r2SCAN meta-GGA run on AgCuCdSiSe₄ (#82) finished: formation energy = -0.5 eV per atom
r2SCAN meta-GGA run on Ag₄Au₂TaNbSe₇S (#6) finished: formation energy = -0.5 eV per atom